Computed values

We ran r²SCAN on Ni3AlSi2 (space group P-3m1) and found that its width of hyperbolic range is 0.00 eV and its mean interband ε2 from 800 to 2500 nm is 15.

When Pd8LaCaB2 (space group P6/mmm) is calculated with r²SCAN, the width of hyperbolic range is 0.00 eV and the mean interband ε2 from 800 to 2500 nm is 36.

When BiGaPt2 (space group P2_1/m) is calculated with r²SCAN, the width of hyperbolic range is 0.00 eV and the mean interband ε2 from 800 to 2500 nm is 44.

We ran r²SCAN on ZnRh4Y2Ge3 (space group P-4m2) and found that its width of hyperbolic range is 0.00 eV and its mean interband ε2 from 800 to 2500 nm is 36.